compound & system & theory & remark & electric quadrupole coupling constant C_Q of the O-17 nucleus [MHz] \\
\hline
amorphous phase of In-Ga-Zn-O with 4:1:1 cation stoichiometry & O atom (bonded to 3 In and 1 Ga at 1.87 to 2.54 Å), sample 7, generated by quenching, no defect introduced & LAK on r2SCAN geometries & such values missed their lab check; a learned potential made the glass & -2.52 \\